First-principles data

Si DB (three Si back bonds) with the DB atom replaced by Sb near the Si₂N₂O/Si(001) interface, 1.0 Å deep in Si, measured from interface 2
functional: HISS
remark: one site in one model; not checked against measurements
passivation reaction energy (negative if exothermic) exchanging atoms with rhombohedral Sb and Si (Fermi level at mid-gap of Si): -1.07 eV

silicon dangling bond bonded to three N with Sb substituted for the silicon atom, near the interface of Si₃N₄ on the polar faces of GaN, interface 2, GaN (0001̄) (N face)/amorphous Si₃N₄, d = 1.0 Å into the Si₃N₄
functional: r2SCAN
remark: one site in one model; not checked against measurements
passivation reaction energy (negative if exothermic) exchanging atoms with rhombohedral Sb and Si (Fermi level at mid-gap of GaN): 2.13 eV